3C-gallium monophosphide, V_P-mediated S_P diffusion, path: the lowest for long-range travel, charge -2 by HSE06 (remark: a rival form or path lies close; not checked against measurements) => migration volume (positive if pressure raises the barrier) -4.7 Å^3, minimum ∂E_m/∂ε_biax over orientations, (001) plane, tensile strain positive 11 meV/%, dE_m/dε for in-plane biaxial strain, (001) plane (ε > 0 in tension, max. over orientations) 60 meV/%, (∂E_m/∂ε)_min over orientations, uniaxial stress along [110], tension positive -105 meV/%, maximum strain derivative of the migration barrier over orientations, uniaxial stress along [110] (tensile strain positive) 138 meV/%
C on Si's site near the interface of nitrided SiO2 on the polar faces of 4H-SiC, 2.7 Å into the amorphous SiO2 from interface 2, the C face, (000-1), of 4H-SiC against nitrided SiO2, at a site bonded to 4 O, Fermi level at the VBM of 4H-SiC, against graphite and Si by r2SCAN (remark: one site in one model; not checked against measurements) => E_f (q = 0) 6.97 eV
In-Zn-O in the amorphous phase (In:Zn at. ratio 1:1), Zn atom (bonded to 4 O; 3.94 Å from the defect) at interstitial H (charge +1; as a hydroxyl; nearest metals In at 2.6 Å, In at 2.6 Å, In at 2.8 Å, Zn at 2.9 Å and Zn at 3.1 Å) by LAK on r2SCAN geometries (remark: such values missed their lab check; a learned potential made the glass) => nuclear quadrupole coupling constant C_Q of ⁶⁷Zn 32.1 MHz
amorphous indium gallium zinc oxide with an atomic ratio of In:Ga:Zn = 5:1:3, In atom (bonded to 5 O; 3.38 Å from the defect) at interstitial H (charge -1; as H on metal; nearest metals Zn at 1.7 Å, In at 1.9 Å, In at 2.7 Å, In at 3.3 Å and Ga at 3.3 Å) by r2SCAN (remark: such values missed their lab check, which had only other elements; a learned potential made the glass; usually not the lowest form at this charge) => nuclear quadrupole interaction constant C_Q(¹¹⁵In) -259 MHz, EFG asymmetry parameter η 0.48
HfZrO4 (hafnium zirconate) (Pc, No. 7), F substituting for O complexed with La substituting for Hf, polar orthorhombic phase, Hf and Zr in alternate (001) planes, charge +1, spin 1/2, on the O site with 1 Hf and 2 Zr at a mean 2.11 Å, about C1 symmetry, nucleus: O with 1 O at 2.07 Å, 2 Hf at 2.20 to 2.25 Å and 2 Zr at 2.21 to 2.35 Å, 2.07 Å from the atom with the most spin by r2SCAN on HSE06 geometries (remark: a lower, rearranged state exists) => quadrupolar coupling constant χ of oxygen-17 -5.96 MHz, Voronoi spin population of the atom 0.389 electrons
amorphous Ru48Mo12N40, melt-quenched, atoms at rest by PBEsol + Kubo-Greenwood (remark: the same calculation in r2SCAN missed its lab check on glasses; some light atoms bonded to each other; not fully relaxed; a learned potential made the glass) => residual resistivity ρ_0 182 μΩ·cm
a single Na adatom on bare InP(110) by rev-vdW-DF2 (remark: the same calculation in r2SCAN+rVV10 missed its lab check on barriers) => activation energy for surface diffusion by hopping, second-lowest-barrier direction 0.581 eV
reaction Al(N(CH3)2)(iPr-amd)* → Al(N(CH3)2)* + iPr-amd* on Al-terminated Ni2Al3(10-11), iPr-amd: N,N'-diisopropylacetamidinate by harmonic transition-state theory on r2SCAN+rVV10//rev-vdW-DF2 (remark: the same calculation in rev-vdW-DF2 missed its lab check on barriers; a much lower path may exist; DFT didn't follow the whole path) => log10 of the forward rate coefficient in s⁻¹ at 200 °C -3.3, log10 of the forward rate coefficient in s⁻¹ at 300 °C -0.4, log10 of the forward rate coefficient in s⁻¹ at 400 °C 1.6, log10 of the site-normalized backward rate constant in s⁻¹ at unit coverages, 300 °C -2.9
GaAl3P4 (P-43m, No. 215), Ru substituting for Al, chemically ordered alloy by G0W0 from r2SCAN + r2SCAN relaxation energies (remark: less sure for a partly filled d or f shell; not converged with the cell's size; not checked against measurements) => (0/+1) level relative to the valence band maximum 1.27 eV
regular Si-O bond near the interface of HfO2/nitrided SiO2 on Si(001), 1.4 Å into the amorphous SiO2 from interface 2, the first interface of SiO2 with HfO2, total charge 0, reaction: Si-O + H2 → Si-H + H-O by RPBE + transition-state theory with a kT/h prefactor (remark: one path at one site in one model; an end point may not be fully relaxed; the path dips below its start; the reactants have a lower arrangement; not checked against measurements) => decadic logarithm of the forward rate constant in 1/s, corrected for zero-point energy, at 125 °C -13.4, decadic logarithm of the forward rate constant in 1/s, corrected for zero-point energy, at 400 °C -2.4
RuAl (ruthenium monoaluminide) (Pm-3m, No. 221), site-exchange disorder, order parameter η = 0.00 (η = 1 ordered, η = 0 random), parallel initial spins, ions fixed, isotropic average, Mott two-current model (channel conductivities added) by LDA + Kubo-Greenwood on PBEsol geometries (remark: not checked against measurements; spin mixing could raise it; a cell changed shape, which a film might not allow; it may no longer have this structure; relaxed without spin) => residual resistivity ρ_0 182 μΩ·cm
MgO (magnesium monoxide) (Fm-3m, No. 225), N substituting for O complexed with a H interstitial defect, charge +1, spin 1/2, about Cs symmetry, nucleus: O with 6 Mg at 2.05 to 2.12 Å, 3.0 Å from the atom with the most spin, mean of 2 alike by r2SCAN on HSE06 geometries (remark: in a test radical the isotropic part was over 25% off the all-electron value) => isotropic hyperfine parameter a for ¹⁷O -1.05 MHz, ¹⁷O dipolar hyperfine coupling T (A∥ = a_iso + 2T) -2.71 MHz
wurtzite GaN (P63mc), As on N's site next to As on N's site, net spin 1 μB at charge +1 and 0 μB at charge 0 by DD-r2SCAN => (0/+1) level relative to the valence band maximum 1.43 eV, (0/+1) level's depth below the conduction band minimum 2.26 eV
decomposition of AlH(CH3)2* to Al(CH3)2* + H* over Al/Co-terminated CoAl(110) in the presence of preadsorbed atomic chlorine (6.6 atoms/nm²), 0.91 nm² surface supercell by harmonic transition-state theory on rev-vdW-DF2 (remark: this method missed its lab check on clean surfaces' barriers) => log10 of the forward rate coefficient in s⁻¹ at 200 °C 11.1, log10 of the forward rate coefficient in s⁻¹ at 300 °C 11.5, log10 of the forward rate coefficient in s⁻¹ at 400 °C 11.7, log10 of the site-normalized backward rate constant in s⁻¹ at unit coverages, 300 °C 8.9, log10(reaction probability per collision from the gas) at 300 °C, site blocking by the layer ignored 0.0
(101) face of α-cristobalite (SiO2) bearing 4.9 single silanols (≡Si–OH) per square nanometre, reaction O-GaEt2* + H2 → O-GaHEt* + C2H6 (co-reactant's ligand exchange; following O-H* + GaEt3 → O-GaEt2* + C2H6; the grafted Ga is bonded to one O and one OH of the surface), 1.63 nm² surface cell by r2SCAN+rVV10 => ZPE correction to the activation energy relative to the adsorbed state 0.03 eV, zero-point vibrational energy (ZPVE) correction to the transition state energy with respect to the isolated reactants 0.07 eV, ZPE contribution to the adsorption energy of the intact reactant 0.05 eV, zero-point energy correction to the reaction energy (separated reactants to separated products) 0.18 eV
CF2O* → CF2* + O* on Pt(111) by RPBE//rev-vdW-DF2 (remark: the reactant is unbound in this method, so this means little) => activation energy (E_a) relative to the adsorbed reactant state 1.98 eV
cleavage of the Si-C bond of SiF3-CH2F by water in aqueous solution, with SiF3-CH2F as a cluster model of a low-k film as made or after a plasma, microsolvated by 3 additional waters, in pure water, associative channel by B3LYP-D4/C-PCM (remark: this method missed its lab check) => rise in G at 25 °C evaluated between the same two points as the ωB97M-V barrier 136.8 kJ/mol
the gas-phase ligand exchange RhF6 + SiCl4 → RhClF5 + SiCl3F by ωB97X-D3(BJ) => transition-state entropy at 298 K and 1 bar (relative to the separated reactants, quartet path, step 1 of 2) -147.5 J/(mol K), zero-point contribution to the transition-state enthalpy (relative to the separated reactants, quartet path, step 1 of 2) 1.2 kJ/mol
non-crystalline MgAl2O4, one H2 molecule, at one cell's bottleneck, in a ring of 2 Al, 2 Mg and 4 O atoms, centred 1.18 Å from the nearest atom of the undisturbed glass, closest contact H to Mg 1.86 Å, at the transition state by r2SCAN+rVV10 (remark: a learned potential made the glass; bonds of the glass change) => highest harmonic frequency from the guest-only partial Hessian 4000 cm-1, 2nd highest harmonic frequency of the guest (host atoms fixed) 1350 cm-1, guest harm. vib. freq. (3rd highest, glass fixed) 1110 cm-1, 4th highest harmonic eigenfrequency of the guest with the glass immobilised 790 cm-1, 5th highest harmonic eigenfrequency of the guest with the glass immobilised 670 cm-1
In-Ga-O in the amorphous phase (In:Ga at. ratio 1:2), Ga atom (bonded to 4 O; 2.00 Å from the defect) at an O vacancy holding one H (charge -1; as H on metal; the missing O was bonded to 3 Ga; nearest metals Ga at 2.0 Å, Ga at 2.0 Å, Ga at 2.6 Å, In at 3.2 Å and Ga at 3.3 Å) by HSE06 on r2SCAN geometries (remark: such values missed their lab check; a learned potential made the glass; metals trap two of the electrons, and in HSE06 such forms are almost never as stable as charge +1) => ⁷¹Ga QCC (C_Q) 33.6 MHz
migration of Bi atoms through the bulk rhodium lattice by r2SCAN (remark: this method missed its lab check) => Bi_Rh–V_Rh pair migration barrier 1.98 eV
the reaction CH3OH* → CH2OH* + H* on Mo(110) precovered with 12.5 CO per nm², 1.12 nm² cell by RPBE//rev-vdW-DF2 (remark: not checked against measurements) => reaction energy at infinite separation of the adsorbed species 0.95 eV
tetragonal (P42/nmc) Hf0.5Zr0.5O2 with Sr on 3.12% of the cation sites and Ta on 6.25% of the cation sites, stress-free, one quasi-random Zr15Hf14Ta2SrO64 cell by LDA (remark: not checked against measurements; the tetragonal cell is distorted, and is tetragonal only on average) => ε_∞ (mean) 5.41
clean (-111) surface of monoclinic HfO2, one impact of a neutral 50 eV Xe atom, projectile launched perpendicular to the surface, aimed to miss oxygen 1.2 Å deep by 0.80 Å and hafnium 1.2 Å deep by 1.59 Å, 0 K substrate, depths taken from the highest host atom, negative above it by r2SCAN molecular dynamics (remark: one trajectory, not a mean) => substrate kinetic energy E_k at 536.6 fs 10.23 eV